Simulation summary

Calculations on NiPdAu [P4/nmm] with DFT (r2SCAN) yield a C_abs/V of a small sphere in water (400–700 nm) of 18 μm²/μm³ and a C_abs/V of a small sphere in water (700–1350 nm) of 3.6 μm²/μm³.